Computed values

At the r2SCAN level, FeIr4Zn2Ge (P4/mmm) shows a calculated band gap with spin-orbit coupling of 0.00 eV.

At the r2SCAN level, BaAu<sub>2</sub>SnSi (barium gold tin silicide) (P4/nmm, No. 129) shows a calculated band gap with spin-orbit coupling of 0.00 eV.

At the r2SCAN level, Ca2Au3In6 (P-62m) shows a calculated band gap with spin-orbit coupling of 0.00 eV.

According to r2SCAN, TiTaCu<sub>2</sub>Si<sub>4</sub> (titanium tantalum copper silicide) (P4mm, No. 99) has a calculated band gap with spin-orbit coupling of 0.00 eV.

At the r2SCAN level, SrAuSn (Pnma) shows a calculated band gap with spin-orbit coupling of 0.00 eV.

At the HSE06 level, Ga<sub>7</sub>BN<sub>8</sub> (Cm, No. 8) shows a calculated band gap with spin-orbit coupling of 3.40 eV.

At the r2SCAN level, AgAu<sub>4</sub>Zn<sub>4</sub> intermetallic (I4/m, No. 87) shows a calculated band gap with spin-orbit coupling of 0.00 eV.

At the r2SCAN level, Hf6Co16Ge7 (Fm-3m) shows a calculated band gap with spin-orbit coupling of 0.00 eV.

According to HSE06, Sr<sub>2</sub>CuSbP (Cmc2<sub>1</sub>, No. 36) has a calculated band gap with spin-orbit coupling of 0.00 eV.

According to r2SCAN, PdCm<sub>4</sub>O<sub>7</sub> (P-1, No. 2) has a calculated band gap with spin-orbit coupling of 0.47 eV.

According to r2SCAN, BaBiO<sub>3</sub> (barium bismuth oxide) (Imma, No. 74) has a calculated band gap with spin-orbit coupling of 0.00 eV.

According to HSE06, LuAuGe (lutetium gold germanide) (P6<sub>3</sub>mc, No. 186) has a calculated band gap with spin-orbit coupling of 0.00 eV.

According to r2SCAN, V3W (Immm) has a calculated band gap with spin-orbit coupling of 0.00 eV.

According to r2SCAN, MoPd<sub>5</sub>Au<sub>4</sub> intermetallic (P4/mmm, No. 123) has a calculated band gap with spin-orbit coupling of 0.00 eV.

According to HSE06, Zr<sub>3</sub>CTe<sub>3</sub> (P2<sub>1</sub>/m, No. 11) has a calculated band gap with spin-orbit coupling of 0.00 eV.

At the HSE06 level, Cs2Sn2As2Se (C2/m) shows a calculated band gap with spin-orbit coupling of 0.00 eV.